Crystal; Space group; Method; Mean atomic volume [Å³/atom]
Cd4SeSTe2; I-4; SevenNet-l3i5 (machine-learned potential); 31.9